Calculated properties

Crystal	Case	Functional	Remark	Length of the breaking Co-C bond in the transition state [Å]	Magnitude of the imaginary frequency at the transition state in the rigid-slab approximation [1/cm]	net charge on the adsorbate at the saddle point (Bader partitioning) [e]	Zero-point energy contribution to the forward activation barrier [eV]
loss of CH2CHCH2 from adsorbed Co(CH2CHCH2)(CO)3, giving Co(CO)3* and CH2CHCH2*, on Si-terminated CoSi2(111) already carrying 5.4 CH3 per nm²	1.49 nm² cell	rev-vdW-DF2	the barrier may be far too high, as the path may not begin at the reactant's lowest pose; the surface itself rearranges; a lower path may have been missed	2.79	76	-0.79	-0.08